First-principles data

Hg2As3I (C2/c) | r²SCAN+rVV10 | formation enthalpy: -0.13 eV atom⁻¹
PtBeZn (Cmcm) | r²SCAN | V/N: 12.2 Å3/atom